Computed values

Within GGA-PBEsol, neutral C in an interstitial position (C_i) in CaAg6In6 [C2/m, monoclinic] (26-atom cell, from the pure elements) is found to have an E_f of 3.51 eV. Within SevenNet-0 (machine-learned potential), a neutral Te monovacancy (V_Te) (site 3 of 5) in Cu4GaTe5 [Cm, monoclinic] (30-atom cell, from the pure elements) is found to have an E_f of 0.92 eV. A neutral Mg monovacancy (V_Mg) (site 1 of 3) in Mg5NiO6 [C2/m, monoclinic] (36-atom cell, from the pure elements) was studied in r²SCAN+rVV10 (remark: doubtful: it includes the strain energy of another functional's geometry), where its E_f equals 6.75 eV. Within HSE, a neutral Pu monovacancy (V_Pu) in fcc plutonium dihydride (24-atom cell, H-rich) (remark: not the ground state; doubtful: it includes the strain energy of another functional's geometry) is found to have an E_f of -1.88 eV. Within SevenNet-l3i5 (machine-learned potential), a neutral Se-on-Te antisite (Se_Te) (next to 2 Mg and 2 Zn) in MgZn3SeTe3 [Cm, monoclinic] (32-atom cell, from the pure elements) is found to have an E_f of -0.57 eV. A neutral Zn monovacancy (V_Zn) (site 2 of 3) in MgZn6O7 [Imm2, orthorhombic] (28-atom cell, from the pure elements) was studied in MACE-MPA-0 (machine-learned potential), where its E_f equals 4.79 eV. A neutral Hf monovacancy (V_Hf) (15-fold site) in Hf5AlSn2 [C2/c, monoclinic] (32-atom cell, from the pure elements) was studied in optB86b-vdW (remark: doubtful: it includes the strain energy of another functional's geometry), where its E_f equals 2.65 eV. Within GGA-PBEsol, a neutral O vacancy (4-fold site) in AgPd2AuO4 [P2/m] (24-atom cell, from the pure elements) is found to have an E_f of 1.75 eV. Within LDA, a neutral La monovacancy (V_La) in LaCu4In [F-43m, cubic] (24-atom cell, from the pure elements) (remark: doubtful: it includes the strain energy of another functional's geometry) is found to have an E_f of 2.61 eV. A neutral Zr-on-La antisite (Zr_La) in LaZrGe [P4/nmm, tetragonal] (24-atom cell, from the pure elements) was studied in r²SCAN, where its E_f equals 0.59 eV. A neutral Mn monovacancy (V_Mn) in MgMn2Te4 [I4_1/amd, tetragonal] (28-atom cell, from the pure elements) was studied in PET-OMat-S (machine-learned potential), where its E_f equals 1.35 eV. Within HSE, a neutral P monovacancy (V_P) (next to 1 Ga and 3 In) in In3GaP3As [Amm2, orthorhombic] (32-atom cell, from the pure elements) (remark: doubtful: it includes the strain energy of another functional's geometry) is found to have an E_f of 2.92 eV. A neutral P-on-As antisite (P_As) (next to 1 Al and 3 Ga) in Ga2AlP2As [P3m1, trigonal] (36-atom cell, from the pure elements) was studied in GGA-PBEsol, where its E_f equals -0.25 eV. Within r²SCAN, a neutral K-on-Rb antisite (site 2 of 2) in Rb4KI5 [Immm] (30-atom cell, from the pure elements) is found to have an E_f of 0.06 eV. A neutral O vacancy (site 1 of 2) in Ba3Sc2Cu2O5S2 [I4/mmm] (28-atom cell, from the pure elements) was studied in MACE-MPA-0 (machine-learned potential), where its E_f equals 6.54 eV. Within SevenNet-l3i5 (machine-learned potential), a neutral K monovacancy (V_K) in K2NaI3 [Immm, orthorhombic] (30-atom cell, from the pure elements) is found to have an E_f of 2.40 eV.